Simulation summary

compound & symmetry & functional & result \\
\hline
LuOF & R-3m & HSE06@PBE & theoretical minimum direct band gap 5.554 eV \\
ordered Ge0.5Sn1.5C3 & R3m, rhombohedral & DFT-LDA & electronic density of states near the Fermi level (within about 0.2 eV) 0.150 states/eV per atom \\